1. monoclinic Mo2CoS4(110) surface (C2/m, no. 12), 9.2-Å-thick slab: BLYP (remark: doubtful: it includes the strain energy of another functional's geometry) γ_surf 0.40 J/m2
2. cubic Mn3Ga(110) surface (Fm-3m, no. 225), 4.0-Å-thick slab: PBEsol (remark: not the ground state; doubtful) γ_surf 1.92 J/m2
3. YSc4N5 (I4/m), (001) surface, 6.9 Å film: PBE γ_surf 1.07 J/m2
4. monoclinic TaNbP2(010) surface (Pc, no. 7), 18.7-Å-thick slab: RPBE (remark: doubtful: it includes the strain energy of another functional's geometry) γ_surf 2.02 J/m2
5. tetragonal RuNiAl2(110) surface (P4/mmm, no. 123), 12.6-Å-thick slab: PBEsol γ_surf 2.21 J/m2
6. LaNi2As2 (I4/mmm), (101) surface, 3.8 Å film: PET-OMat-S (machine-learned potential) γ_surf 0.81 J/m2
7. cubic AgSe(110) surface (F-43m, no. 216), 10.3-Å-thick slab: PBE (remark: doubtful: it includes the strain energy of another functional's geometry) γ_surf 0.25 J/m2
8. TaAs2 (C2/m), (100) surface, 8.1 Å film: PET-OMat-S (machine-learned potential) γ_surf 1.22 J/m2
9. Ni2O3 (R-3c), (0001) surface, 4.4 Å film: SevenNet-0 (machine-learned potential) γ_surf 0.73 J/m2
10. zinc-blende CdTe (F-43m), (110) surface, 4.6 Å film: PET-OMat-S (machine-learned potential) γ_surf 0.16 J/m2
11. monoclinic TiGe2O6(001) surface (C2, no. 5), 11.6-Å-thick slab: PBEsol γ_surf 0.71 J/m2
12. orthorhombic Ta2VC3(001) surface (Immm, no. 71), 9.1-Å-thick slab: PET-MAD-S 1.6 (machine-learned potential) γ_surf 3.60 J/m2